DFT results

We ran r2SCAN+rVV10 on Ho₅O₅BrCl₄ (P4/ncc) and found that its shear modulus is 20 GPa and its Young's modulus is 50 GPa.
We ran r2SCAN+rVV10 on OsWSi (F4̄3m) and found that its density is 13.50 g/cm³, its cohesive energy is 7.42 eV/atom and its states at Fermi level is 0.071 per eV per atom.
When Ni₃CaGe₂ (P6/mmm) is calculated with r2SCAN, the energy of formation is -0.44 eV per atom.
We ran r2SCAN on CoMnCaB₆ (Imm2) and found that its energy of formation is -0.40 eV per atom.